formula	symmetry	case	method	remark	result
monoclinic HfO<sub>2</sub>	P2<sub>1</sub>/c	C in an interstitial position, total spin moment of 1 μB in the -3 charge state and 0 μB in the -4 charge state, with a metastable structure in the -4 charge state	DFT-r2SCAN	one charge is never the lowest (negative U); the same atoms are lower as another defect; the host also self-traps holes; such values missed their lab check	emission width at 0 K (hole capture at charge -4) 0.44 eV
GaAs	F-43m	periodically ordered alloy containing 1 C_Ga per 8 Ga lattice sites, F-43m Ga<sub>7</sub>CAs<sub>8</sub> cell, zero net charge, [111] tensile loading, transverse and shear stresses relaxed	DFT-r2SCAN	the structure may change to another form before the highest stress; run without spin, though a magnetic state lies lower at the highest stress	strain energy (at 22.5% tensile strain) 213.6 meV/atom